MnNi₃₁O₃₂ in Immm, No. 71 was studied in r2SCAN+U, where its G equals 106 GPa and its Young's modulus equals 273 GPa.
Within r²SCAN, AsDy₁₅O₂₄ in R3, No. 146 is found to have a G of 62 GPa and a Young's modulus of 161 GPa.
NaSbTe₂ in Fd-3m, No. 227 was studied in r2SCAN+rVV10, where its average volume per atom equals 30.9 A^3/atom.
a (110)-oriented Al₈Ga₈GeSb₈Si₃Te₄ surface in P222, No. 16 was studied in r2SCAN+rVV10, where its specific surface energy equals 0.82 J/m2.
Within r2SCAN+rVV10, a (12-1)-oriented Cd₂F₁₀O₂Rb₄W surface in Pm, No. 6 is found to have a specific surface energy of 0.31 J/m2.
Ac₂O₄SiTe in Pbcm, No. 57 was studied in r2SCAN+rVV10, where its G equals 47 GPa and its Young's modulus equals 122 GPa.
Within r²SCAN, Rb2Si4O9 in P63/m is found to have a bulk modulus B of 101 GPa.
SeSn₂Te in Pmc2₁, No. 26 was studied in r²SCAN, where its magnetic moment equals 0.00 μ_B/atom.